OH-terminated α-cristobalite SiO2(101) with 4.9 OH nm⁻² as single silanols, reaction O-AlEt2* + H → O-AlEt* + C2H6 (ligand's removal by a hydrogen atom; following O-H* + AlEt3 → O-AlEt2* + C2H6; the grafted Al is bonded to one O and one OH of the surface), 1.63 nm² cell
functional: r2SCAN+rVV10
vacuum-referenced highest occupied level of the unreacted slab: -5.91 eV
E_LUMO − E_vac of the slab before reaction: -1.64 eV
outward dipole moment of the cell at the transition state relative to the unreacted surface: -0.22 e Å

(2×1) dimer reconstruction of silicon (100) bearing one chemisorbed hydrogen atom on each dimer atom, reaction Si-H* + Zr(NMe2)4 → Si-NMe2* + ZrH(NMe2)3 (ligand's swap with surface hydrogen), 1.18 nm² cell
functional: r2SCAN+rVV10
remark: its k-points omit Γ, so the gap may be too wide
vacuum-referenced highest occupied level of the unreacted slab: -5.26 eV
E_LUMO − E_vac of the slab before reaction: -3.56 eV
ε_HOMO of the product slab relative to the vacuum level after removal of any volatile product: -4.88 eV
energy of the slab's lowest unoccupied state relative to the vacuum level after reaction and removal of any gas-phase product: -3.29 eV

Si0.5Ge0.5(100)-(2×1), with one H on each dimer atom, etch step (*Si)SiH3 + *Ge-H → *Si-*Ge + SiH4(g) (SiH4 leaving, with a neighbour's H; once the site has reacted with 2 H2), at the Si that starts bonded to H at 1.48, H at 1.49, H at 1.49 and Si at 2.35 Å, whose 2.35 Å bond breaks, 1.22 nm² cell
functional: r2SCAN+rVV10
remark: its k-points omit Γ, so the gap may be too wide; one random arrangement of the alloy
vacuum-aligned HOMO level of the starting slab: -5.10 eV
vacuum-aligned LUMO level of the starting slab: -3.30 eV

β-Si3N4(0001) surface with 6.0 NH2/nm² and 6.0 NH/nm², reaction N-H* + InEt3 → N-InEt2* + C2H6 (first ligand exchange), 1.50 nm² cell
functional: r2SCAN+rVV10
ε_HOMO of the product slab relative to the vacuum level after removal of any volatile product: -4.23 eV
energy of the slab's lowest unoccupied state relative to the vacuum level after reaction and removal of any gas-phase product: -1.18 eV
Δμz per cell (z outward, surface after the step minus surface before, any gaseous product removed): 0.01 e Å